Relaxed structures from a DFT study of In on P's site near the interface of Al2O3 on In-terminated InP(001)

They can include metastable forms and reference structures, such as a clean host or a free molecule. Learned potentials proposed many of the starting structures, and made any amorphous part.

A periodic cell (Al58H2In57O98P47, charge +4), relaxed in r2SCAN:
262
Lattice="11.8136 0 0 0 11.8136 0 0.3338 0.4991 31.6408" pbc="T T T"
In 0.328 0.079 0.009
In 11.62 6.17 0.137
O 7.381 10.666 0.065
In 5.712 0.244 0.209
In 2.673 2.978 0.212
In 8.997 3.002 0.179
In 8.687 9.108 0.531
In 2.888 9.09 0.869
P 4.423 4.56 1.364
P 7.359 1.691 1.617
P 10.272 4.616 1.676
P 7.216 7.359 1.675
P 10.447 10.627 1.661
P 1.373 7.375 1.795
P 1.402 1.519 1.851
P 4.5 10.601 1.963
In 8.79 0.108 3
In 5.806 3.15 2.996
In 11.745 3.13 3.048
In 3.108 6.017 3.035
In 8.787 6.032 3.127
In 11.744 9.053 3.127
In 5.897 8.918 3.218
In 2.908 0.16 3.348
P 1.51 4.527 4.623
P 7.25 4.61 4.607
P 10.252 7.546 4.615
P 7.416 10.468 4.63
P 4.477 1.675 4.658
P 10.34 1.658 4.719
P 4.387 7.484 4.707
P 1.437 10.415 4.722
In 8.359 2.777 5.846
In 0.278 6.409 5.852
In 5.887 0.096 6.105
In 3.065 3.117 6.171
In 5.87 6.05 6.197
In 2.944 8.995 6.186
In 8.87 9.048 6.158
In 11.783 11.848 6.186
In 11.362 3.519 6.559
P 1.488 1.622 7.609
P 7.372 7.569 7.614
P 4.423 10.484 7.624
P 7.307 1.548 7.718
P 4.437 4.59 7.692
P 1.483 7.546 7.715
P 10.311 10.466 7.692
In 5.883 3.116 9.18
In 2.989 6.061 9.165
In 11.798 9.033 9.182
In 5.893 9.053 9.16
In 3.022 11.921 9.205
In 8.869 11.938 9.181
In 8.635 6.368 9.415
In 0.271 2.871 9.504
P 4.429 1.649 10.649
P 7.428 4.564 10.615
P 4.453 7.535 10.61
P 1.467 10.505 10.623
P 7.376 10.5 10.634
P 10.312 1.606 10.677
P 1.513 4.659 10.687
P 10.393 7.558 10.709
In 5.969 6.109 12.133
In 2.942 8.989 12.09
In 5.955 0.202 12.158
In 2.981 3.128 12.182
In 8.926 3.18 12.194
In 8.84 9.065 12.184
In 11.845 11.945 12.213
In 11.83 6.054 12.269
P 4.523 4.601 13.549
P 4.434 10.469 13.477
P 1.458 1.708 13.614
P 7.435 1.712 13.581
P 1.488 7.597 13.649
P 7.416 7.55 13.64
P 10.29 10.537 13.623
P 10.372 4.591 13.718
In 2.992 11.96 14.941
In 3.097 6.119 15.003
In 5.957 3.153 15.122
In 11.643 8.964 15.143
In 5.952 9.147 15.051
In 8.928 0.325 15.165
In 8.925 6.121 15.217
In 11.718 3.015 15.28
P 4.737 1.298 16.385
P 1.833 4.388 16.379
P 1.336 10.654 16.355
P 4.551 7.577 16.544
P 7.314 10.715 16.496
P 7.448 4.552 16.652
P 10.488 1.45 16.811
P 10.486 7.407 16.757
In 2.866 9.105 17.578
In 8.879 9.107 17.625
In 3.172 2.625 17.702
In 6.39 6.438 17.966
In 8.933 2.928 18.162
In 1.573 5.728 18.392
O 1.39 7.777 18.374
In 6.117 0.296 18.481
O 7.291 8.131 18.643
In 0.95 11.763 18.646
O 1.565 1.937 18.879
O 7.767 1.42 19.168
O 4.414 3.384 19.163
O 2.662 10.45 19.177
H 9.563 4.074 19.287
O 8.538 10.29 19.419
O 4.343 0.783 19.724
O 3.31 6.033 19.686
O 5.582 10.285 19.806
O 0.743 4.616 19.943
Al 0.761 8.35 19.88
Al 7.082 9.331 19.946
Al 4.59 4.863 20.017
O 6.003 5.919 19.981
O 11.082 9.255 19.957
Al 1.118 2.898 20.292
Al 3.954 10.954 20.297
O 11.581 11.676 20.32
Al 9.989 10.741 20.389
Al 4.372 2.285 20.776
O 11.758 7.104 20.875
Al 7.928 1.468 20.973
O 11.367 2.504 20.983
O 2.214 8.408 20.957
O 6.222 2.234 21.151
Al 3.072 6.915 21.201
O 9.493 0.535 21.347
O 2.595 2.993 21.273
Al 0.437 5.542 21.411
O 7.103 8.311 21.439
O 4.738 4.093 21.604
Al 6.178 6.778 21.564
Al 10.756 8.461 21.65
O 8.487 3.125 21.7
O 9.441 9.743 21.795
Al 11.31 0.866 21.873
O 3.127 10.722 21.923
Al 10.214 3.317 22.098
Al 6.687 3.725 22.14
O 2.104 5.719 22.122
O 7.258 11.991 22.145
O 4.525 7.02 22.157
O 4.239 1.19 22.334
O 10.874 4.956 22.346
Al 2.07 9.361 22.491
O 1.193 0.988 22.553
Al 3.059 4.159 22.626
O 6.92 5.499 22.555
O 0.254 9.21 22.633
O 9.708 7.466 22.704
Al 5.914 1.127 22.81
Al 8.31 8.68 22.803
Al 2.793 12.175 23.002
Al 8.867 11.535 23.054
O 10.747 11.594 23.327
O 10.927 2.369 23.42
O 6.448 2.746 23.595
Al 10.237 6.065 23.618
O 2.755 8.185 23.69
O 1.57 3.829 23.78
O 4.128 4.899 23.873
Al 1.006 2.132 23.952
Al 3.753 6.702 24.021
O 8.383 10.052 24.012
Al 11.723 10.344 23.983
O 7.473 7.748 24.113
O 1.741 10.495 24.138
O 8.728 1.183 24.184
Al 7.345 6.022 24.224
O 8.959 5.194 24.429
O 2.743 1.368 24.504
O 6.062 0.495 24.559
O 11.691 6.431 24.562
Al 7.233 1.809 24.84
Al 1.147 5.182 24.905
Al 10.246 1.666 25.056
O 5.116 6.934 25.102
Al 2.313 9.124 25.134
O 12.028 1.506 25.4
Al 5.015 4.832 25.409
O 6.785 4.887 25.448
O 2.586 6.028 25.434
Al 8.045 8.97 25.427
O 10.955 9.617 25.386
O 9.404 7.613 25.795
Al 11.326 7.833 25.846
O 6.272 9.61 25.796
Al 8.508 4.152 25.902
Al 3.627 1.591 26.005
O 10.178 3.343 25.968
Al 5.954 11.317 26.003
O 4.55 3.164 26.121
O 3.616 9.067 26.247
O 7.745 2.556 26.316
Al 5.255 8.252 26.329
O 1.209 8.394 26.286
O 9.712 0.499 26.496
O 1.011 4.399 26.505
O 4.49 12.007 26.712
Al 10.272 10.553 26.873
Al 0.699 1.07 26.992
O 8.628 9.735 26.998
O 4.541 5.453 27.126
Al 2.641 5.211 27.156
O 11.148 6.601 27.187
O 12.049 11.249 27.193
O 2.331 1.607 27.266
Al 11.37 3.675 27.252
Al 9.381 6.654 27.27
O 6.785 7.526 27.332
O 6.844 12.125 27.337
O 8.747 5.034 27.459
Al 8.378 1.221 27.557
Al 2.578 8.289 27.608
Al 4.819 3.768 27.874
O 11.536 2.092 28.089
O 2.053 6.603 28.114
O 4.426 7.909 28.137
Al 5.746 6.339 28.226
Al 5.301 0.564 28.423
O 3.064 3.928 28.402
Al 7.903 8.789 28.36
O 10.894 9.416 28.399
Al 0.385 6.222 28.509
O 6.301 4.609 28.58
O 4.833 2.24 28.661
Al 0.398 10.472 28.735
O 8.852 2.628 28.765
O 11.686 4.539 28.845
O 9.012 7.416 28.782
O 2 9.642 28.765
Al 3.025 2.045 28.866
Al 8.013 4.183 28.879
O 9.027 12.041 29.035
O 6.526 9.713 29.054
Al 10.391 1.362 29.333
O 3.625 12.063 29.259
Al 5.266 8.617 29.548
Al 10.246 8.359 29.737
O 11.725 7.212 29.807
O 11.682 11.836 29.811
O 5.917 7.002 29.943
Al 3.007 10.598 29.878
Al 7.744 11.046 29.898
O 6.335 12.197 29.861
O 8.791 9.527 29.958
O 1.871 2.319 30.233
Al 0.527 3.533 30.161
O 8.138 4.746 30.605
O 4.136 9.415 30.583
O 10.907 2.493 30.746
O 1.241 4.697 31.295
O 2.053 10.868 31.337
O 10.44 8.233 31.547
H 4.56 2.153 31.634
In 6.755 6.078 31.571

A periodic cell (Al58H2In57O98P47, charge +4), relaxed in r2SCAN:
262
Lattice="11.8136 0 0 0 11.8136 0 0.3338 0.4991 31.6408" pbc="T T T"
In 0.329 0.063 0.023
H 4.238 1.641 -0.002
In 11.624 6.162 0.138
O 7.382 10.655 0.059
In 5.72 0.241 0.204
In 2.674 2.963 0.223
In 9.01 2.996 0.185
In 8.678 9.089 0.525
In 2.899 9.088 0.869
P 4.45 4.543 1.366
P 7.392 1.661 1.623
P 10.313 4.585 1.684
P 7.184 7.354 1.664
P 10.428 10.589 1.654
P 1.386 7.369 1.796
P 1.387 1.521 1.859
P 4.507 10.603 1.964
In 5.814 3.091 2.983
In 3.103 5.97 3.037
In 8.788 6.023 3.042
In 8.874 0.149 3.057
In 11.743 3.111 3.138
In 11.808 9.093 3.108
In 5.9 8.925 3.224
In 2.912 0.168 3.344
P 1.583 4.497 4.559
P 7.421 10.477 4.604
P 10.332 1.607 4.665
P 4.479 1.683 4.683
P 7.321 4.6 4.682
P 4.373 7.494 4.683
P 10.265 7.502 4.657
P 1.437 10.44 4.755
In 0.452 6.351 5.777
In 8.52 2.718 5.916
In 5.905 0.099 6.102
In 11.784 0.137 6.183
In 3.005 3.113 6.179
In 5.795 6.053 6.192
In 2.955 9.005 6.192
In 8.877 9.137 6.164
In 9.286 5.634 6.545
P 1.502 1.62 7.614
P 7.385 7.565 7.612
P 4.438 10.487 7.625
P 7.308 1.546 7.728
P 4.421 4.569 7.695
P 1.483 7.543 7.709
P 10.344 10.504 7.691
In 5.876 3.105 9.184
In 2.98 6.049 9.166
In 11.805 9.046 9.176
In 5.86 9.086 9.207
In 8.876 11.947 9.189
In 2.989 11.955 9.159
In 0.29 2.841 9.438
In 8.655 6.344 9.489
P 4.426 1.633 10.646
P 7.404 4.55 10.64
P 4.452 7.518 10.614
P 1.485 10.503 10.615
P 7.393 10.497 10.644
P 10.326 1.623 10.667
P 1.486 4.644 10.666
P 10.41 7.58 10.725
In 2.94 8.989 12.091
In 5.951 0.203 12.158
In 2.974 3.122 12.163
In 8.936 3.17 12.198
In 5.963 6.104 12.154
In 8.846 9.066 12.206
In 11.851 11.945 12.196
In 11.84 6.046 12.269
P 4.511 4.589 13.549
P 4.439 10.462 13.478
P 1.462 1.701 13.608
P 7.439 1.706 13.58
P 7.421 7.544 13.648
P 10.303 10.543 13.626
P 10.376 4.589 13.718
P 1.494 7.591 13.651
In 2.996 11.958 14.938
In 3.097 6.111 15.006
In 5.957 3.147 15.119
In 11.647 8.96 15.144
In 5.954 9.143 15.056
In 8.931 0.323 15.166
In 8.932 6.113 15.223
In 11.722 3.006 15.276
P 4.741 1.291 16.385
P 1.833 4.38 16.381
P 1.345 10.647 16.356
P 4.556 7.567 16.544
P 7.321 10.707 16.497
P 7.451 4.542 16.651
P 10.494 1.443 16.81
P 10.495 7.401 16.758
In 2.873 9.096 17.578
In 8.886 9.099 17.625
In 3.177 2.619 17.701
In 6.397 6.429 17.966
In 8.941 2.92 18.162
In 1.577 5.72 18.394
O 1.397 7.77 18.375
In 6.124 12.101 18.48
O 7.297 8.123 18.642
In 0.957 11.755 18.646
O 1.571 1.929 18.88
O 7.774 1.411 19.167
O 4.419 3.376 19.162
O 2.669 10.442 19.177
H 9.563 4.065 19.291
O 8.544 10.281 19.42
O 4.35 0.775 19.723
O 3.315 6.025 19.686
O 5.588 10.276 19.806
O 0.748 4.607 19.944
Al 0.768 8.343 19.881
Al 7.088 9.322 19.945
Al 4.595 4.855 20.017
O 6.008 5.911 19.98
O 11.089 9.247 19.957
Al 1.124 2.89 20.293
Al 3.961 10.945 20.297
O 11.587 11.668 20.319
Al 9.996 10.733 20.389
Al 4.378 2.277 20.775
O 11.765 7.096 20.875
Al 7.935 1.46 20.973
O 11.373 2.496 20.983
O 2.22 8.401 20.958
O 6.229 2.227 21.15
Al 3.077 6.907 21.202
O 9.499 0.526 21.346
O 2.601 2.985 21.272
Al 0.443 5.534 21.412
O 7.11 8.303 21.438
O 4.745 4.085 21.603
Al 6.184 6.769 21.563
O 8.494 3.117 21.701
Al 10.763 8.453 21.65
O 9.447 9.736 21.795
Al 11.317 0.858 21.872
O 3.133 10.714 21.923
Al 10.221 3.308 22.1
Al 6.694 3.716 22.14
O 2.109 5.71 22.123
O 7.265 11.983 22.143
O 4.531 7.011 22.157
O 4.246 1.182 22.333
O 10.88 4.948 22.348
Al 2.076 9.353 22.492
O 1.2 0.98 22.552
Al 3.064 4.151 22.626
O 6.926 5.491 22.555
O 0.26 9.201 22.634
O 9.714 7.459 22.703
Al 5.921 1.119 22.809
Al 8.317 8.672 22.802
Al 2.801 12.168 23
Al 8.874 11.527 23.053
O 10.754 11.586 23.326
O 10.934 2.361 23.421
O 6.454 2.738 23.594
Al 10.243 6.058 23.619
O 2.761 8.176 23.689
O 1.576 3.82 23.78
O 4.134 4.89 23.873
Al 1.012 2.123 23.953
Al 3.76 6.693 24.022
O 8.389 10.045 24.011
Al 11.729 10.336 23.983
O 7.48 7.741 24.112
O 1.747 10.486 24.138
O 8.735 1.175 24.183
Al 7.349 6.015 24.224
O 8.965 5.187 24.429
O 2.75 1.359 24.503
O 6.069 0.486 24.558
O 11.697 6.423 24.563
Al 7.24 1.8 24.839
Al 1.152 5.174 24.904
Al 10.253 1.657 25.056
O 5.124 6.928 25.099
Al 2.32 9.116 25.134
O 12.035 1.494 25.4
Al 5.023 4.818 25.407
O 6.791 4.877 25.447
O 2.592 6.02 25.432
Al 8.052 8.963 25.426
O 10.962 9.61 25.388
O 9.412 7.605 25.794
Al 11.333 7.826 25.847
O 6.279 9.602 25.794
Al 8.516 4.143 25.9
Al 3.634 1.582 26.004
O 10.186 3.335 25.968
Al 5.962 11.309 26.001
O 4.559 3.152 26.12
O 3.623 9.06 26.246
O 7.753 2.548 26.314
Al 5.263 8.245 26.326
O 1.216 8.387 26.287
O 9.718 0.49 26.495
O 1.017 4.392 26.505
O 4.498 11.998 26.712
Al 10.278 10.545 26.875
Al 0.705 1.063 26.994
O 8.635 9.726 26.997
O 4.549 5.444 27.121
Al 2.648 5.203 27.154
O 11.156 6.595 27.189
O 12.053 11.243 27.2
O 2.338 1.599 27.267
Al 11.376 3.669 27.254
Al 9.388 6.645 27.267
O 6.792 7.518 27.328
O 6.852 12.117 27.334
O 8.755 5.025 27.456
Al 8.386 1.213 27.556
Al 2.584 8.283 27.608
Al 4.826 3.76 27.873
O 11.544 2.086 28.091
O 2.061 6.595 28.112
O 4.433 7.9 28.135
Al 5.752 6.332 28.221
Al 5.308 0.557 28.421
O 3.072 3.921 28.398
Al 7.908 8.78 28.357
O 10.899 9.408 28.404
Al 0.394 6.219 28.513
O 6.309 4.603 28.58
O 4.841 2.233 28.661
Al 0.403 10.464 28.74
O 8.859 2.619 28.761
O 11.693 4.535 28.847
O 9.015 7.405 28.778
O 2.006 9.636 28.766
Al 3.033 2.039 28.867
Al 8.022 4.172 28.876
O 9.037 12.032 29.034
O 6.531 9.705 29.052
Al 10.4 1.354 29.335
O 3.634 12.055 29.259
Al 5.272 8.609 29.547
Al 10.248 8.344 29.737
O 11.745 7.219 29.808
O 11.688 11.828 29.819
O 5.924 6.994 29.94
Al 3.013 10.592 29.877
Al 7.75 11.039 29.893
O 6.345 12.192 29.856
O 8.795 9.518 29.955
O 1.883 2.316 30.234
Al 0.536 3.527 30.163
O 8.152 4.734 30.602
O 4.141 9.406 30.583
O 10.915 2.488 30.745
O 1.252 4.695 31.293
O 2.061 10.862 31.337
O 10.403 8.177 31.547
In 6.756 6.05 31.557

A periodic cell (Al58H2In57O98P47, charge +1, net moment 3 μB), relaxed in r2SCAN:
262
Lattice="11.8136 0 0 0 11.8136 0 0.3338 0.4991 31.6408" pbc="T T T"
In 0.519 0.145 0.039
In 8.98 3.027 0.103
In 11.517 6.276 0.139
O 7.866 10.85 0.097
In 2.75 3.277 0.169
In 6.037 0.044 0.395
In 8.897 9.213 0.848
In 2.94 9.083 0.983
P 4.507 4.754 1.473
P 7.397 1.776 1.671
P 10.277 4.633 1.662
P 7.3 7.483 1.748
P 1.542 1.714 1.809
P 1.353 7.405 1.825
P 10.629 10.775 1.792
P 4.545 10.642 2.03
In 8.945 0.282 3.135
In 11.811 3.205 3.142
In 5.849 3.271 3.071
In 3.099 6.08 3.151
In 8.845 6.084 3.204
In 5.974 8.993 3.346
In 0.044 9.137 3.25
In 2.965 0.33 3.369
P 1.588 4.609 4.622
P 10.371 1.743 4.695
P 4.536 1.784 4.721
P 7.319 4.659 4.672
P 10.339 7.616 4.658
P 7.5 10.575 4.665
P 4.412 7.588 4.761
P 1.536 10.559 4.774
In 0.239 6.283 5.975
In 5.976 0.211 6.146
In 8.699 3.053 6.05
In 11.831 0.24 6.185
In 3.017 3.194 6.206
In 5.92 6.132 6.218
In 3.011 9.119 6.249
In 8.925 9.105 6.19
P 1.559 1.672 7.662
P 7.391 1.666 7.713
P 4.463 4.663 7.703
In 10.396 4.676 7.656
P 1.533 7.635 7.701
P 7.385 7.67 7.658
P 4.504 10.593 7.678
P 10.381 10.574 7.679
In 3.025 0.219 9.184
In 8.917 0.22 9.174
In 5.939 3.193 9.174
In 3.002 6.139 9.171
In 5.934 9.125 9.193
In 11.843 9.105 9.165
In 0.192 3.035 9.316
In 8.772 6.312 9.299
P 4.484 7.6 10.649
P 1.502 10.58 10.641
P 4.472 1.724 10.656
P 10.385 1.663 10.698
P 1.535 4.699 10.685
P 7.404 4.677 10.669
P 10.399 7.657 10.704
P 7.437 10.573 10.659
In 5.984 0.273 12.128
In 3.01 3.208 12.143
In 8.934 3.225 12.124
In 2.96 9.062 12.083
In 11.862 0.194 12.21
In 11.85 6.141 12.194
In 5.954 6.159 12.189
In 8.895 9.116 12.174
P 4.462 10.546 13.478
P 1.494 1.782 13.604
P 7.459 1.776 13.585
P 4.478 4.662 13.629
P 1.511 7.645 13.643
P 10.392 4.647 13.66
P 7.488 7.591 13.66
P 10.343 10.557 13.674
In 3.034 0.25 14.92
In 5.984 9.181 14.987
In 8.909 0.32 15.107
In 5.947 3.18 15.107
In 2.988 6.129 15.083
In 11.838 3.19 15.209
In 8.945 6.083 15.201
In 11.766 9.022 15.162
P 1.416 10.744 16.375
P 4.633 1.469 16.459
P 4.609 7.592 16.451
P 7.275 10.774 16.481
P 1.556 4.702 16.611
P 10.406 1.652 16.692
P 7.43 4.578 16.661
P 10.485 7.447 16.765
In 2.975 9.127 17.464
In 8.816 9.128 17.562
In 3.035 2.93 17.665
In 6.317 6.439 17.977
In 0.334 0.409 18.206
In 8.841 2.996 18.205
O 1.476 7.961 18.351
In 6.03 0.348 18.478
In 0.477 6.165 18.488
O 7.282 8.121 18.605
O 1.491 2.025 18.782
O 7.765 1.402 19.15
O 4.426 3.311 19.152
H 9.602 4.093 19.301
O 2.638 10.163 19.308
O 8.588 10.254 19.368
O 3.331 5.979 19.662
Al 1.277 9.003 19.743
O 4.282 0.679 19.751
O 5.597 10.249 19.806
O 0.668 4.587 19.917
Al 7.107 9.303 19.929
Al 4.559 4.817 19.997
O 6.035 5.822 19.969
O 11.375 9.333 19.974
O 11.519 11.777 20.124
Al 1.082 2.907 20.242
Al 10.067 10.662 20.335
Al 3.94 10.845 20.326
O 11.698 6.938 20.625
Al 4.34 2.224 20.746
Al 7.921 1.41 20.964
O 11.362 2.462 20.996
O 6.209 2.165 21.123
Al 3.037 6.796 21.141
O 2.227 8.321 21.087
O 2.558 2.92 21.224
O 9.487 0.448 21.341
Al 0.397 5.486 21.404
O 7.113 8.235 21.387
Al 6.155 6.713 21.541
Al 10.921 8.332 21.492
O 4.71 4.007 21.583
O 9.528 9.547 21.612
O 8.485 3.055 21.695
Al 11.328 0.803 21.818
O 3.146 10.633 21.986
Al 10.211 3.252 22.128
Al 6.646 3.668 22.122
O 2.064 5.637 22.135
O 4.49 6.896 22.134
O 7.254 11.939 22.136
O 4.227 1.157 22.339
O 10.872 4.88 22.401
O 1.202 0.894 22.548
Al 3.019 4.061 22.588
O 6.868 5.433 22.551
O 9.817 7.38 22.624
Al 2.119 9.242 22.619
Al 8.426 8.566 22.682
O 0.299 9.056 22.665
Al 5.902 1.057 22.809
Al 8.9 11.511 23.016
Al 2.811 12.113 22.999
O 10.795 11.464 23.227
O 10.925 2.279 23.433
O 6.436 2.669 23.571
Al 10.188 6.016 23.646
O 1.56 3.712 23.759
O 2.838 8.089 23.782
O 4.099 4.728 23.87
O 8.495 9.978 23.865
Al 0.992 2.026 23.956
Al 3.77 6.546 23.972
O 7.564 7.699 24.022
Al 11.728 10.215 23.974
O 8.752 1.114 24.155
Al 7.161 6.013 24.249
O 1.746 10.326 24.23
O 8.872 5.187 24.443
O 2.741 1.213 24.543
O 6.079 0.427 24.581
O 11.669 6.352 24.586
Al 7.25 1.737 24.806
O 5.273 6.834 24.849
Al 1.129 5.092 24.865
Al 10.229 1.625 25.088
Al 2.361 8.966 25.247
Al 8.131 8.948 25.292
O 12.016 1.422 25.41
Al 4.988 4.52 25.377
O 6.724 4.749 25.417
O 2.565 5.941 25.384
O 10.954 9.553 25.407
O 6.323 9.56 25.58
O 9.404 7.583 25.75
Al 8.455 4.122 25.889
Al 11.324 7.756 25.865
O 10.15 3.307 25.967
Al 5.374 8.156 26.04
Al 6.039 11.232 26.046
Al 3.652 1.372 26.054
O 4.572 2.937 26.126
O 7.757 2.495 26.256
O 1 4.266 26.449
O 1.206 8.306 26.38
O 3.696 8.738 26.357
O 9.689 0.459 26.484
O 4.525 11.791 26.743
O 8.554 9.715 26.901
Al 10.23 10.511 26.876
Al 0.72 0.962 26.988
O 4.469 5.302 26.999
Al 2.589 5.07 27.134
Al 11.367 3.576 27.228
O 11.063 6.521 27.185
Al 9.298 6.633 27.228
O 6.537 7.447 27.234
O 12.034 11.16 27.225
O 2.358 1.427 27.304
O 8.616 5.037 27.431
O 6.899 12.075 27.396
Al 8.385 1.279 27.584
Al 2.571 8.068 27.739
Al 4.789 3.627 27.885
O 11.515 1.985 28.044
O 1.905 6.406 28.103
Al 5.531 6.312 28.247
Al 7.64 8.844 28.254
O 3.048 3.779 28.374
O 10.787 9.416 28.414
Al 12.063 6.12 28.538
O 4.133 7.529 28.532
Al 5.353 12.147 28.515
O 4.865 2.057 28.617
O 6.135 4.612 28.638
O 6.079 9.681 28.629
O 8.824 7.461 28.656
O 8.555 2.665 28.768
O 11.633 4.421 28.811
O 1.982 9.507 28.847
Al 0.392 10.35 28.755
Al 3.047 1.905 28.928
Al 7.865 4.245 28.892
O 9.188 12.106 29.026
O 3.659 11.935 29.333
Al 10.636 1.205 29.402
Al 5.154 8.544 29.557
Al 10.004 8.381 29.667
O 11.472 7.109 29.789
O 8.463 9.526 29.781
O 6.112 7.088 29.908
O 11.784 11.701 29.881
Al 3.001 10.488 29.959
Al 8.014 11.196 29.978
O 6.418 12.02 29.999
O 1.737 2.156 30.15
Al 0.546 3.484 30.151
O 8.123 4.835 30.595
O 10.905 2.462 30.718
O 4.156 9.362 30.705
H 4.314 2.924 30.9
O 1.264 4.729 31.179
O 10.361 8.405 31.428
O 2.101 10.828 31.427
In 6.804 6.211 31.611
